[PBEsol] In6O3N2 (space group C2/m): lowest q = 0 optical phonon frequency ν_opt (minus sign if imaginary) = -259.5 cm⁻¹
[MACE-MPA-0 (machine-learned potential)] Ir-Ga-Al compound IrGa2Al6 (space group P-62m): lowest q = 0 optical phonon frequency ν_opt (minus sign if imaginary) = 88.68 cm⁻¹
[PET-MAD-S 1.6+D3(BJ) (machine-learned potential)] C10H8Br2Cl2N2Pt (space group P-1), at 4 GPa: lowest q = 0 optical phonon frequency ν_opt (minus sign if imaginary) = 51.16 cm⁻¹
[PET-MAD-S 1.6 (machine-learned potential)] HgAlInS2Te2 (space group C2): lowest q = 0 optical phonon frequency ν_opt (minus sign if imaginary) = 36.53 cm⁻¹
[PET-OMAD-S (machine-learned potential)] Sn7Si2C3 (space group P3m1): lowest q = 0 optical phonon frequency ν_opt (minus sign if imaginary) = -30.43 cm⁻¹
[PBEsol] hafnium scandium cobalt antimonide (Hf3Sc3CoSb2) (space group P-62m): lowest q = 0 optical phonon frequency ν_opt (minus sign if imaginary) = 82.57 cm⁻¹
[PET-MAD-S 1.6+D3(BJ) (machine-learned potential)] ZnAs2F12 (space group P-1): lowest q = 0 optical phonon frequency ν_opt (minus sign if imaginary) = 70.34 cm⁻¹
[CHGNet 0.3.0 (machine-learned potential)] lutetium nickel oxide (LuNi7O12) (space group Im-3): lowest q = 0 optical phonon frequency ν_opt (minus sign if imaginary) = -68.85 cm⁻¹